Computed values

cubic Sr₂FeH₆ in #225 by LDA → conduction-band effective mass 1.06 m₀
monoclinic ordered ZnGeP₁.₅As₀.₅ in #5 by r²SCAN → unit-cell parameter a 12.14 Å, cell parameter along the b axis 5.492 Å, cell length c 5.512 Å, density 4.491 g/cm^3, ⟨dNN⟩ 2.352 Å, β (conventional cell) 116.8 °
monoclinic ordered In₀.₅Al₀.₂₅Ga₀.₂₅Se in #5 by HSE06 → calculated electronic band gap 0.71 eV
rhombohedral ordered PbS₀.₂₅Se₀.₅Te₀.₂₅ in #160, under 4 GPa pressure by GFN1-xTB (tight binding) (remark: without LO-TO splitting) → highest phonon wavenumber at q = 0 (without LO–TO splitting) 277 1/cm
hexagonal BaCdBO₃F in #174, keeping the BaZnBO₃F lattice by r²SCAN → static dielectric constant κ 12.0
monoclinic ordered Cs₀.₅K₀.₅CdAs₀.₂₅P₀.₇₅ in #8, under 1 GPa pressure by PBEsol (remark: without LO-TO splitting) → highest phonon wavenumber at q = 0 (without LO–TO splitting) 307 1/cm
rhombohedral BaTa₂As₂O₁₁ in #166, +1.2% equibiaxial strain in (112̄0) by r²SCAN → energy relative to the unstrained structure 2.036 meV per atom, average in-plane stress (tensile positive) 1.723 GPa
VMnAl in I4mm by TM → electronic DOS in a window of about ±0.2 eV centered on the Fermi energy 0.933 states/eV per atom, Fermi-surface average of vF 2.324 10⁵ m/s
rhombohedral Y₃InS₆ in #146 by r2SCAN+rVV10+SOC → hole effective mass mh* harmonically averaged over directions 0.680 m₀
rhombohedral Ti₃Ga₂ in #166 by WC → electronic DOS in a window of about ±0.2 eV centered on the Fermi energy 0.825 states/eV per atom, electron spin polarization in an energy window around EF -14.72 %, largest local spin magnetic moment μ_spin 0.479 μB
monoclinic K₂HSeI in #11 by TM → atomic volume 31.7 Å^3/atom
hexagonal Ca₃CuAl₃Si₂ in #189 by MACE-MPA-0 (machine-learned potential) (remark: without LO-TO splitting) → highest phonon wavenumber at q = 0 (without LO–TO splitting) 280 1/cm
hexagonal ScZrPd₄Ga₂ in #187 by HSEsol → calculated electronic band gap 0.00 eV
cubic MgPtCuIn in #216 by PET-OMAD-S (machine-learned potential) → wavenumber of the lowest-lying optical phonon at the Brillouin zone centre (negative if imaginary) 81.79 1/cm
orthorhombic TiTa₂Ru in #71 by r²SCAN → electronic DOS in a window of about ±0.2 eV centered on the Fermi energy 0.522 states/eV per atom, Fermi-surface average of vF 5.469 10⁵ m/s, direction-averaged ωp 5.490 eV, ρ0λ averaged over transport directions 10.44 10⁻¹⁶ Ω m²
rhombohedral LaNiAgGa in #160 by HSE06 → wavenumber of the lowest-lying optical phonon at the Brillouin zone centre (negative if imaginary) 94.87 1/cm
trigonal RbAgZrF₆ in #149 by PET-MAD-S 1.6 (machine-learned potential) → wavenumber of the lowest-lying optical phonon at the Brillouin zone centre (negative if imaginary) 27.93 1/cm
cubic calcium fluoride in #225, +2% uniaxial deformation along [110], cell otherwise fixed by HISS → calculated direct band gap 10.71 eV; vs experiment: unstrained CaF2 (fluorite, Fm-3m): smallest direct gap = 11.7 eV (single crystal, Γ15-Γ1 interband transition, above exciton peak, reflection spectra)
monoclinic BaCaSnF₈ in #8 by r2SCAN+D3(BJ)-ATM → static dielectric constant κ 7.4
spinel magnesium orthogermanate, +3% uniaxial deformation along [001], cell otherwise fixed by HSE06 → ⟨dNN⟩ 1.871 Å, shortest center-to-vertex distance in the Ge coordination polyhedron 1.790 Å, largest Ge–ligand distance in the first coordination shell 1.790 Å
tetragonal ordered Cs₀.₅Li₀.₅I in #129, -3% [001] uniaxial strain by PBEsol (remark: without LO-TO splitting) → highest phonon wavenumber at q = 0 (without LO–TO splitting) 345 1/cm
tetragonal ordered Sc₀.₇₅In₀.₂₅N in #139, +2% [001] uniaxial strain by r²SCAN → avg. transverse strain εT -0.484 %
monoclinic YSc₃Ga₂N₆ in #10 by HSE06 → calculated direct band gap 1.617 eV
tetragonal AuCu₄ in #87 by PBEsol → electronic DOS in a window of about ±0.2 eV centered on the Fermi energy 0.297 states/eV per atom, Hill shear modulus 48.46 GPa, VRH-averaged elastic modulus E 132.8 GPa, C11 224.4 GPa, C12 131.6 GPa, C13 154.1 GPa